Formula; System; Theory; Silicon–hydrogen separation along the bond to the leaving group [Å]
the second intermediate in the aqueous cleavage of the Si-H bond of SiH(NH2)2-H (a cluster model of hydrogen-rich nitride or polysilazane) by HF; "3 further explicit waters, etchant at 1 mol/L, associative path; at this point: adduct"; B3LYP-D4/C-PCM; 1.512